| compound | space group | theory | result |
|---|---|---|---|
| BiInY$_6$O$_2$ | Fm$\bar{3}$m | PET-OMAD-S (machine-learned potential) | volume 21.2 Å3/atom |
| PbSn$_5$S$_2$Se$_2$Te$_2$ | Amm2 | HSE06 | E$_f$ -0.34 eV per atom |